Formula & Space group & Case & Method & Remark & Result \\
\hline
BiNa & P4/mmm, no. 123 & (110) surface plane, d$_{slab}$ = 9.6 Å & PBEsol & - & surface energy 0.32 J/m^2 \\
InO$_{3}$Sc & R3c, no. 161 & - & PW91 & - & volume 12.7 Å³/atom \\
Cu$_{5}$Ni$_{2}$ & C2/m, no. 12 & (100) surface plane, d$_{slab}$ = 12.4 Å & PBEsol & - & electronic density of states near the Fermi level (within about 0.2 eV) 0.641 states/eV per atom \\
GeSbTi & - & slab cut parallel to the (100) plane, ~7 Å thick, outermost Sb replaced by Lu & PBE & - & electronic density of states near the Fermi level (within about 0.2 eV) 0.809 states/eV per atom; spin polarization around the Fermi energy 16.05 %; maximum spin magnetic moment on a single atom 0.411 Bohr magnetons \\
ordered PbZr$_{0.5}$Hf$_{0.25}$Ti$_{0.25}$O$_{3}$ & Amm2, no. 38 & - & PBE & doubtful: it includes the strain energy of another functional's geometry & E$_{mix}$ (ref. Pb$_{2}$ZrTiO$_{6}$ and Pb$_{2}$ZrHfO$_{6}$, both Pmm2) 5.538 meV per atom \\
ordered Si$_{0.5}$Sn$_{0.125}$Ge$_{0.375}$ & P$\bar{4}$3m, no. 215 & - & r2SCAN & - & bulk modulus K 78 GPa \\
HfSn2Te4SSe & - & sheet & PBE & - & electronic density of states near the Fermi level (within about 0.4 eV) 0.306 states/eV per atom; E$_{mix}$ (reference: HfSn$_{2}$S$_{5}$Se and HfSn$_{2}$Te$_{5}$Se sheets of the same type) 31.42 meV per atom \\
PtRu$_{3}$ & Pmm2, no. 25 & substitutional Zn on the Pt site, 25% Zn substitution & r2SCAN & - & electronic density of states near the Fermi level (within about 0.4 eV) 0.982 states/eV per atom \\
CrNb$_{3}$S$_{6}$ & P6$_{3}$22, no. 182 & neutral missing S atom, calculated in a cell of 40 atoms & PBEsol & - & avg. 1NN radial relaxation around the defect (+ outward, − inward) 0.022 angstrom; largest host-atom relaxation distance 0.092 angstrom \\
ordered W$_{0.5}$Mo$_{0.5}$N & Pmm2, no. 25 & - & PBE & - & electronic density of states near the Fermi level (within about 0.4 eV) 0.536 states/eV per atom; arithmetic mean of the Voigt and Reuss shear moduli 131.0 GPa; Hill Young's modulus E$_{H}$ 349.9 GPa \\
CuPt-ordered Ga$_{0.5}$Al$_{0.5}$As & R3m, no. 160 & (11$\bar{2}$0) surface plane, d$_{slab}$ = 8.1 Å & HSE06@PBE & - & calculated lowest direct band-gap energy E$_{dir}$ 2.008 eV \\
Ni2GeSi & P21 & (001) surface, 13.8 Å film & PBEsol & - & surface energy 0.98 J/m^2 \\